Simulation summary

crystal, system, functional, remark, Zn 1s XPS binding energy shift (initial-state approximation) referenced to the mean of all Zn sites in the defect-free film [eV], initial-state zinc 1s core-electron binding energy minus that of the same atom without the defect [eV]
a-InGaZnO4, "Zn atom (with a share of the trapped electrons; neighbours O at 1.94, 2.14 and 2.19 Å; nearest metal In at 2.58 Å; 3.68 Å from the defect) at interstitial H (charge -1; as a hydroxyl; nearest metals Ga at 2.5 Å, Ga at 2.5 Å, Zn at 2.6 Å, Zn at 3.0 Å and In at 3.3 Å)", r2SCAN, "not checked against measurements; a learned potential made the glass; it may ionize in a larger cell; metals trap two of the electrons, and in HSE06 such forms are almost never as stable as charge +1; includes a lasting rearrangement of the glass; without the cell's charged background, about 0.2 eV higher per unit of positive charge; with the core hole its sign may differ", 0.40, -0.11